First-principles data

When CdZnAlIn3O8 [R3m] is calculated with DFT-PBEsol (remark: doubtful: the cell is unstable against strain in DFT), the elastic constant C11 is 195.3 GPa, the elastic constant C12 is 170.3 GPa, the elastic constant C13 is 110.1 GPa, the elastic constant C33 is 194.0 GPa and the elastic constant C44 is -4.37 GPa.
We ran PET-OMat-S (machine-learned potential) on NiAl4Si [P4/mmm] and found that its formation energy is -0.3 eV/atom.
We ran SevenNet-l3i5 (machine-learned potential) on Rb3TeO3F3 [R3] and found that its bulk modulus is 30 GPa.
When Hg4SSe3 [R-3m] is calculated with PET-OMat-S (machine-learned potential), the formation energy is 0.0 eV/atom.
When Au2AgZn [P4/mmm] is calculated with DFT-PBEsol (remark: without LO-TO splitting), the highest zone-center phonon is 179 cm-1.
When MgScCu2 [Fm-3m] is calculated with DFT (r2SCAN) (remark: without LO-TO splitting), the highest zone-center phonon is 280 cm-1.
We ran DFT-PBEsol on Al4P2AsSb [Pmm2] (remark: doubtful) and found that its static dielectric constant is 12.
We ran MACE-MPA-0 (machine-learned potential) on Pb2Si3C4Ge [I-4m2] (on the lattice of Sn2Si3C4Ge) and found that its lowest optical phonon at the zone centre (negative if imaginary) is 36.71 cm⁻¹.
We ran PET-MAD-S 1.6 (machine-learned potential) on In2AlP2N [P3m1] and found that its lowest optical phonon at the zone centre (negative if imaginary) is 46.90 cm⁻¹.
When magnesium germanium nitride [I-42d] is calculated with WC, the formation energy is -0.8 eV/atom.
We ran DFT-PBEsol on AlScIn2N4 [P2/m] and found that its static dielectric constant is 42.
We ran DFT (LDA) on FrBe2BO3F2 [R32] (remark: doubtful: it includes the strain energy of another functional's geometry) and found that its formation energy is -3.1 eV/atom.
We ran PET-OMAD-S+D3(BJ) (machine-learned potential) on CuScS2 [I-42d] (on the lattice of CuInS2) and found that its lowest optical phonon at the zone centre (negative if imaginary) is 75.13 cm⁻¹.
When BaMgAu [P-6m2] is calculated with hybrid DFT (HSE06), the density of states within about 0.2 eV of the Fermi level is 0.559 states/eV per atom and the mean Fermi velocity is 5.811 10⁵ m/s.
When HfNbP2 [R3m] is calculated with optB88-vdW, the formation energy is -1.0 eV/atom.
When Hf3TiCN3 [P4/mmm] is calculated with MACE-MPA-0 (machine-learned potential), the lowest optical phonon at the zone centre (negative if imaginary) is 91.11 cm⁻¹.
When InAl3Sb4 [P-43m] (at 1 GPa) is calculated with DFT (r2SCAN), the volume is 30 Å³/atom.
When SrRu2GeAs [I4mm] (+3% biaxial strain in the (001) plane, other dimensions held) is calculated with DFT (r2SCAN), the density of states within about 0.2 eV of the Fermi level is 0.476 states/eV per atom, the energy relative to the unstrained cell is 28.18 meV/atom and the mean in-plane stress, positive in tension is 7.434 GPa.
We ran DFT (r2SCAN) on La3Ag2Al [P-3m1] and found that its resistivity times mean free path, ρλ (along c) is 20.86 10⁻¹⁶ Ω m².
We ran DFT (r2SCAN) on HfSi2C3 [Pmm2] and found that its hole mass (harmonic mean over directions) is 1.123 m_e.
We ran BLYP on CaPtGa6 [P4/mmm] and found that its density of states within about 0.2 eV of the Fermi level is 0.297 states/eV per atom.
We ran DFT-PBEsol on YAgTe2 [P212121] and found that its transverse speed of sound in a polycrystal is 1.796 km/s and its elastic Debye temperature is 196.1 K.
When Sc3O [R-3c] is calculated with DFT (LDA), the density of states within about 0.2 eV of the Fermi level is 1.147 states/eV per atom.
We ran DFT-PBEsol on Sc2Ti2BiSb [I4mm] and found that its lowest optical phonon at the zone centre (negative if imaginary) is 81.88 cm⁻¹.
We ran DFT (r2SCAN) on Hf3TaC2N2 [Cmmm] and found that its density is 13.62 g/cm³, its mean distance to the nearest neighbour is 2.253 Å, its lattice constant a is 6.433 Å, its lattice constant b is 9.046 Å, its lattice constant c is 3.218 Å and its mean distance from the Ta site to its 6 nearest neighbours is 2.255 Å.
We ran DFT (LDA) on TiZnIr2 [P4/mmm] and found that its density of states within about 0.4 eV of the Fermi level is 0.191 states/eV per atom.
We ran r²SCAN+rVV10 on Hg4Si3GeTe4 [P3m1] and found that its formation energy is 0.1 eV/atom.
When Ba2Sc2O5 [C2/m] (on the lattice of Ba2In2O5) is calculated with DFT (r2SCAN), the mean distance to the nearest neighbour is 2.148 Å and the mean distance from the Sc site to its 5 nearest neighbours is 2.103 Å.
When Nb3AsP2 [P-6m2] is calculated with mBEEF, the density of states within about 0.2 eV of the Fermi level is 0.247 states/eV per atom.
When CdHg5S2Se4 [P1] (-0.5% biaxial strain in the (001) plane) is calculated with WC, the computed band gap is 0.0 eV.
We ran DFT (r2SCAN) on Na2Bi2O2SSe [P4mm] (+1.5% uniaxial strain along [001]) and found that its mean transverse strain is -0.333 %.
When Si2Ge3C [Imm2] (-0.5% biaxial strain in the (001) plane) is calculated with hybrid DFT (HSE06), the volume is 18 Å³/atom.